DFT results

Within optB86b-vdW, C1 Ge6 Si1 Sn4 (space group Cm) (remark: doubtful: it includes the strain energy of another functional's geometry) is found to have an E_mix (ref. Sn2Ge3C and Sn2Ge3Si, both Imm2) of 7.232 meV per atom.